Ti2Sn2S7Se (space group #156) by rVV10 -> lowest zone-center optical phonon frequency (negative if imaginary) -29.79 1/cm